Q: What does transition-state theory on HSE06//r2SCAN+rVV10 with r2SCAN+rVV10's prefactor give for one Ni adatom on Cl/Si(100)-(2×1) with Cl–Si–Si–Cl dimers (remark: the same calculation in r2SCAN+rVV10 missed its lab check on barriers; it lies within the top layers, so is no ordinary adatom)?
A: The adatom hop rate per path along the second-easiest diffusion direction at 25 °C is 2.9e-07 s⁻¹, the adatom hop rate per path along the second-easiest diffusion direction at 100 °C is 0.0022 s⁻¹, the adatom hop rate per path along the second-easiest diffusion direction at 250 °C is 59 s⁻¹ and the adatom hop rate per path along the second-easiest diffusion direction at 400 °C is 17000 s⁻¹.